| compound | space group | case | method | result |
|---|---|---|---|---|
| Rh | Fm-3m, #225 | copper impurity atom on the (111) facet, surface: vicinal (332) (unreconstructed), step: B (close-packed, triangular microfacet), terrace width: 12.3 Å, coverage: 1 Cu/8.0 Å of step, configuration: step-attached adatom | DFT (PBEsol) | height relative to the unrelaxed step edge -0.20 angstrom; in-plane offset Δx from the unrelaxed step edge in the step-down direction 2.15 angstrom; nearest Cu–Rh separation 2.46 angstrom |
| Al | Fm-3m | solute In on the (111) surface, unreconstructed, with the B step (close-packed, with a triangular microfacet), on the vicinal (332) surface with terraces 13.1 Å wide, one In per 8.5 Å of step, with In in place of a step-edge Al atom | DFT (PBEsol) | height relative to the unrelaxed step edge 0.37 angstrom; in-plane offset Δx from the unrelaxed step edge in the step-down direction 0.10 angstrom; nearest In–Al separation 2.93 angstrom |